Computed values

crystal  symmetry  case  method  result
monoclinic Mg1 S1 Se4 Zn4  Cm  -  PBE  lattice constant a 7.010 Å; lattice constant b 4.047 Å; lattice constant c 16.75 Å
monoclinic Bi4 La1 Mg4 Na1  P2/m  Te(Bi) defect (next to 2 La, 4 Mg and 1 Na), 25% Te-doped  PBEsol  lattice constant a 7.450 Å; lattice constant b 4.799 Å; lattice constant c 8.334 Å; mean distance from the doped site to its 7 nearest neighbours 3.121 Å; change in volume per atom -0.891 %
hexagonal Mo3 N4 W1  P-6m2  C(N) defect (next to 3 Mo and 3 W), 1 out of 16  PBEsol  lattice constant a 2.841 Å; lattice constant c 11.34 Å; mean distance from the doped site to its 6 nearest neighbours 2.159 Å; change in volume per atom 0.157 %
monoclinic S1 Se1 Sn2  P2_1/m  -  rev-vdW-DF2  lattice constant a 4.407 Å; lattice constant b 4.120 Å; lattice constant c 11.48 Å; density 5.551 g/cm³; mean distance to the nearest neighbour 2.704 Å; β of the conventional cell 90.01 °